crystal; space group; theory; energy per atom referenced to the Fd3̄m structure [meV/atom]
beta-Si₃N₄; -; r2SCAN+D4; -144.4
GeO2; Fm-3m; SevenNet-0 (machine-learned potential); 471.0